{"formula": "methylated amorphous SiO₂ with 2.8 Si-CH₃/nm² and 1.4 OH/nm² (model of SiOCH)", "case": "reaction [C4H10O3P]* + Ru(chd)(CO)3 → [C4H10O3P]Ru(chd)(CO)2* + CO (Ru(chd)(CO)3 = tricarbonyl(1,3-cyclohexadiene)ruthenium) at a full inhibitor layer of butylphosphonic acid (bound by BuPO3H2 + OH* → PC4H10O3* + H2O; 0.7 per nm²), 10 Pa gas pressure, 1.45 nm² cell", "xc": "transition-state theory on ωB97M-V//r2SCAN+rVV10", "remark": "not checked against measurements; an unconfirmed saddle; one patch of a glass that a learned potential made; the slab may have a lower form; with estimated vibrations", "Arrhenius activation energy of the reaction from the adsorbed state (250 °C) [eV]": 2.45, "log10 of the rate constant of the reaction from the adsorbed state in s⁻¹ (250 °C)": -12.1, "log10 of the reverse rate constant in s⁻¹ (250 °C)": 1.0, "log10 of the reaction probability per collision (250 °C)": -24.0}